Within r²SCAN+rVV10, the removal of one surface atom as HfF4(g) on aminated m-HfO2(001) surface with 3.8 bridging NH2 and 3.8 bridging OH groups per nm², following uptake of 7.6 HF molecules per nm² (1.05 nm² cell) (remark: not checked against measurements; a rebuilt layer, which a real surface needn't reach; an upper bound; the starting surface has a lower form) is found to have a removal energy (at the easiest site found, with any ligands taken from the surface) of 6.34 eV.
the reaction RhCl(CO)2* → Rh(CO)2* + Cl* on Rh(211) precovered with 7.5 CH3 per nm² (1.07 nm² cell) was studied in harmonic transition-state theory on rev-vdW-DF2 (remark: this method missed its lab check on clean surfaces' barriers; the layer rearranges into a higher form than its reference, and a lower one may exist; the barrier may be too high, as the path starts above the reactants' lowest state; the saddle has no imaginary mode on a rigid slab; may be too fast, as any rise to the separated fragments isn't counted), where its log10 of the forward rate constant in s⁻¹ (200 °C) equals 9.1, its log10 of the forward rate constant in s⁻¹ (300 °C) equals 9.7 and its log10 of the forward rate constant in s⁻¹ (400 °C) equals 10.1.
Ir substituting for Ga in monoclinic gallia (charge +2, spin 1, on the Ga site with 6 O at a mean 2.00 Å, about Cs symmetry) was studied in r²SCAN on HSE06 geometries, where its net spin on all the Ga atoms equals 0.02 electrons, its net spin on all the Ir atoms equals 1.11 electrons and its net spin on all the O atoms equals 0.87 electrons.
Au interstitial migration in molybdenum mononitride (Pnma, No. 62) (axes b < c < a) was studied in PBEsol on r²SCAN geometries (remark: not checked against measurements; the perfect host can distort, which makes this less sure), where its migration barrier (along [010]) equals 3.44 eV, its upper bound on the migration barrier (within the (100) plane) equals 3.70 eV, its upper bound on the migration barrier (in all three dimensions) equals 4.58 eV, its solution energy at the highest saddle (against bulk Au) equals 12.52 eV, its energy of the true interstitial above the lowest form, where it takes a host atom's site equals 2.21 eV and its migration barrier as a true interstitial, never resting on a host atom's site equals 1.74 eV.
the aqueous-phase scission of the Si-O linkage by H2PO4⁻ in the Si(CH3)2(OH)-OSiH3 cluster representing an organosilicate low-κ dielectric (3 further explicit waters, etchant at 1 mol/L, associative path) was studied in ωB97M-V/SMD//B3LYP-D4 (remark: this method missed its lab check; the change with temperature is unreliable), where its Gibbs energy barrier at 80 °C (largest rise from the reactants or any minimum reached first) equals 110.1 kJ/mol, its log10 of the Eyring rate per bond in s⁻¹ (80 °C, 1 mol/L of etchant) equals -3.4, its Gibbs energy barrier at 160 °C (largest rise from the reactants or any minimum reached first) equals 126.7 kJ/mol and its log10 of the Eyring rate per bond in s⁻¹ (160 °C, 1 mol/L of etchant) equals -2.3.
Within BEEF-vdW on rev-vdW-DF2 geometries, an ordered monolayer of the sulfonic acid C4H10O3S (R-SO3H → RSO3* + ½ H2, R = butyl) on bare Ag(111) substrate (3.47 molecules per nm², 1 per cell) (remark: this kind of calculation missed its lab check; such changes were mostly too negative) is found to have a change in work function on coating of -0.55 eV.
the reaction Ru(EtCp)(dmpd)* + O* → Ru(dmpd)* + cyclo[C(CH2CH3)(O)CHCHCHCH]* on Ru(10-15) precovered with 5.9 O per nm² (1.69 nm² cell, dmpd: 2,4-dimethylpentadienyl) was studied in harmonic transition-state theory on rev-vdW-DF2 (remark: this method missed its lab check on clean surfaces' barriers; the layer rearranges into a higher form than its reference, and a lower one may exist; the barrier may be far too high, as the path may not begin at the reactant's lowest pose; the search may have missed a lower arrangement of the layer; the barrier may be too low, as DFT didn't follow the whole path; DFT didn't follow the whole path; the saddle is mainly another motion than the bond's breaking; may be too fast, as any rise to the separated fragments isn't counted), where its log10 of the forward rate constant in s⁻¹ (200 °C, per site at unit coverages) equals -23.8, its log10 of the forward rate constant in s⁻¹ (300 °C, per site at unit coverages) equals -17.5 and its log10 of the forward rate constant in s⁻¹ (400 °C, per site at unit coverages) equals -13.0.
Within r²SCAN, an added Co atom in a-MgSiO3 (mean over cells' lowest sites) (remark: not checked against measurements; a learned potential made the glass; inside a band) is found to have a transition level above valence band (+3/+2) of -0.10 eV.
A C atom (bonded to H, 2 C and Ru, and to Ru of the surface) of intact adsorbed (2,4-dimethylpentadienyl)(ethylcyclopentadienyl)ruthenium on bare (110) face of RuAl (coverage 1.00 per nm²) was studied in r²SCAN on r²SCAN+rVV10 geometries (remark: partly dissociated, with a bond stretched by over 18%), where its Bader charge of C (ground state) equals -0.28 e, its Bader charge of C (with the core hole, counting its charge) equals -1.20 e and its adsorbate's gain of Bader electrons with the core hole (which overstates the charge transfer) equals 0.83.
Within r²SCAN+rVV10 with HSE06 band edges, the Ag interstitial in orthorhombic antimony(III) selenide (Pnma, No. 62) (with the pure elements as reservoirs) (remark: a lower state may be missing; not checked against measurements) is found to have a formation energy with Fermi level in mid gap of 0.53 eV and a most stable charge with Fermi level in mid gap of 1 e.
gaseous Si(OMe)3(OtBu) (name: (tert-butoxy)trimethoxysilane) was studied in G0W0@ωB97X-D3(BJ)//ωB97X-D3(BJ), where its binding energy of occupied level 1 (counted from the highest, with levels of like energy grouped) equals 10.6 eV, its binding energy of occupied level 2 (counted from the highest, with levels of like energy grouped) equals 11.0 eV, its binding energy of occupied level 3 (counted from the highest, with levels of like energy grouped) equals 11.3 eV, its binding energy of occupied level 4 (counted from the highest, with levels of like energy grouped) equals 11.6 eV, its binding energy of occupied level 5 (counted from the highest, with levels of like energy grouped) equals 11.9 eV and its binding energy of occupied level 6 (counted from the highest, with levels of like energy grouped) equals 12.2 eV.
Within LAK on r²SCAN geometries, an O atom (bonded to 1 In and 3 Zn; 2.87 Å from the defect) at an O vacancy holding two H (charge 0; as two H on metals; the missing O was bonded to 2 In and 1 Zn; nearest metals Zn at 1.9 Å, In at 2.2 Å, In at 2.4 Å, Zn at 3.2 Å and In at 3.4 Å) in amorphous In-Zn-O with In:Zn = 5:1 (remark: such values missed their lab check; a learned potential made the glass; the structure isn't a minimum in HSE06; the sign means little, as η is near 1) is found to have a quadrupole coupling C_Q of ¹⁷O of 2.41 MHz.
Within RPBE, a single Mo adatom at an A step (with a square microfacet) of Pt(111) (remark: the same calculation in r2SCAN+rVV10 missed its lab check on barriers; the adatom is metastable, as it's lower once it enters or rearranges the surface; it may sink or react before it hops; functionals disagree on its spin) is found to have a hopping barrier on the upper terrace of 0.236 eV, a hopping barrier along the step's foot of 0.988 eV, a barrier for descending the step by a hop, from its upper edge of 0.953 eV, a Ehrlich-Schwoebel barrier by a hop (descent saddle less terrace saddle) of 0.553 eV, a barrier for descending the step by exchange, from its upper edge of 0.080 eV and a Ehrlich-Schwoebel barrier by exchange (descent saddle less terrace saddle) of -0.320 eV.
Within r²SCAN, a Zn atom (bonded to 4 O at 1.93 to 1.99 Å) in amorphous Ga-Zn-O with Ga:Zn = 1:5 (defect-free, quenched sample 3) (remark: such values missed their lab check; a learned potential made the glass; the sign means little, as η is near 1) is found to have a quadrupole coupling C_Q of ⁶⁷Zn of 14.0 MHz and a field-gradient asymmetry η of 0.93.
A Ga atom (bonded to 4 O; 2.70 Å from the defect) at interstitial H (charge -1; as H on metal; nearest metals Ga at 1.6 Å, Ga at 2.7 Å, Zn at 2.7 Å, Zn at 3.0 Å and Zn at 3.3 Å) in amorphous In-Ga-Zn oxide (In:Ga:Zn = 1:2:1) was studied in r²SCAN (remark: such values missed their lab check; a learned potential made the glass; usually not the lowest form at this charge), where its quadrupole coupling C_Q of ⁷¹Ga equals 17.0 MHz and its field-gradient asymmetry η equals 0.83.
an added Co atom in a-La2O3 (charge 0, mean over cells' lowest sites) was studied in r²SCAN (remark: this method missed its lab check; a learned potential made the glass; charge or spin leaves the guest in some cells), where its distance from Co to its nearest atom equals 1.80 Å.